Task: estimate the r2SCAN+rVV10 result for Cs2PaAt6 [Fm-3m].
Answer: absolute local spin moment on Pa including SOC 1.00 Bohr magnetons